Computed values

Formula  Space group  Case  Method  Remark  Result  lab value
cubic Cs2KLuCl6  #225  -  HSE06  -  calculated Eg (direct) 6.575 eV  -
γ′-gallium selenide  -  at a pressure of 3 GPa  HSE06+D3  -  calculated Eg (direct) 1.764 eV  GaSe (phase not stated) at ambient pressure: smallest direct gap = 2.0 eV (single crystal, 298 K, E0 reflection peak at zone centre, same for both polarizations)
tetragonal SrLa2S2F4  #139  -  BLYP  -  calculated Eg (direct) 1.995 eV  -
C40 CrSi2  P6222  +1.5% uniaxial strain along [11-20]  DD-r2SCANH  -  calculated Eg (direct) 0.998 eV  unstrained CrSi2 (P6222): smallest direct gap = 0.67 eV (optical absorption)
tetragonal LaAgOSe  #129  +2% uniaxial deformation along [001]  HSE06  -  calculated Eg (direct) 2.145 eV; strain energy 1.586 meV atom⁻¹; uniaxial normal stress (compression negative) 1.282 GPa  -
monoclinic La4Se3SAt4  #8  -  HSE06+D3(BJ)  -  calculated Eg (direct) 3.239 eV  -
B3P2Sb  P3m1  +1.5% biaxial strain in the (0001) plane  WC  -  calculated Eg (direct) 1.445 eV  -
trigonal CdPbSeTe  #156  keeping the CdSnSeTe lattice  HSE06+D3(BJ)  doubtful: the gap is so narrow that the bands may be crossed or inverted  calculated Eg (direct) 0.193 eV  -